Simulation summary

According to harmonic transition-state theory on RPBE//rev-vdW-DF2, the decomposition of surface-bound CH3CHCH2 to surface-bound CH2CHCH2 and hydrogen adatom on Ru(0001) has a base-10 logarithm of the forward reaction rate constant in s⁻¹ at 200 °C of 9.0, a base-10 logarithm of the forward reaction rate constant in s⁻¹ at 300 °C of 9.8, a base-10 logarithm of the forward reaction rate constant in s⁻¹ at 400 °C of 10.3, a log10 kb (s⁻¹ per site, unit coverages) at 300 °C of 8.0 and a log10 γ at 300 °C, γ = reaction probability per gas-surface collision of -4.6.
According to harmonic transition-state theory on r²SCAN+rVV10//rev-vdW-DF2, the surface reaction N(CH3)2(ads) + CH3OH(ads) → HN(CH3)2(ads) + CH3O(ads) on Mo(111) (remark: the same calculation in rev-vdW-DF2 missed its lab check on barriers) has a log10 of the forward rate coefficient in s⁻¹ per surface site at 200 °C, for unit coverages of the reactants of 8.2, a log10 of the forward rate coefficient in s⁻¹ per surface site at 300 °C, for unit coverages of the reactants of 9.0, a log10 of the forward rate coefficient in s⁻¹ per surface site at 400 °C, for unit coverages of the reactants of 9.5 and a log10 kb (s⁻¹ per site, unit coverages) at 300 °C of 5.1.